{"compound": "hexagonal La2Cu3Ga6", "space_group": "P-62m", "method": "r2SCAN", "density of electronic states g(E) within roughly 0.4 eV on either side of the Fermi level [states/eV per atom]": 0.479}